Calculated properties

[r²SCAN] TiW₄ (No. 139), dilute Cu impurity: copper heat of solution = 0.88 eV, Cu solution enthalpy at saturation = 1.23 eV, V(cell with one Cu solute) − V(pristine cell) = -2.2 Å^3, ΔH_sol(saturation) − ΔH_sol(elemental reference) = 0.35 eV
[r²SCAN] ScZr₄N (No. 15), dilute Cu impurity: copper heat of solution = 0.54 eV, Cu solution enthalpy at saturation = 1.07 eV, V(cell with one Cu solute) − V(pristine cell) = -10.0 Å^3, ΔH_sol(saturation) − ΔH_sol(elemental reference) = 0.53 eV